Task: estimate the revPBE result for Sr₃Hf₂PbO₉ (P3̄m1).
Answer: average volume per atom 15.1 A^3/atom

Q: What does PBE give for La₂FeAlO₆ (P4/mmm) (remark: doubtful: it includes the strain energy of another functional's geometry)?
A: The ΔHf is -2.82 eV atom⁻¹.

Q: What does r2SCAN give for Pb₃Sn₂Se₅ (C2/m)?
A: The ρ is 7.271 g/cm^3, the average distance from each atom to its closest neighbor is 3.025 Å, the lattice constant a is 13.68 Å, the unit-cell edge length b is 6.117 Å, the c is 9.674 Å and the conventional unit-cell parameter β is 135.0 degrees.

Q: What does r2SCAN give for Pt3NiGe2Si2 (Pm) (-3% biaxial strain in the (001) plane)?
A: The calculated bandgap energy is 0.00 eV.